DFT results

## Sr2Y2Se5 [Cmcm]
DFT (r2SCAN) results
density: 4.76 g/cc
decomposition energy ΔE_d (compound minus competing phases): 32 meV/atom
E_coh per atom: 4.98 eV/atom

## K2AlSiB6 [R3m]
DFT (r2SCAN) results
site magnetic moment (max.): 0.11 μ_B

## ZrNiAg2 [Pmmn]
DFT (r2SCAN) results
formation energy per atom: -0.21 eV/atom

## CN4Zr2(111) [P2_1/c]
DFT (r2SCAN) results
E_surf: 0.82 J m-2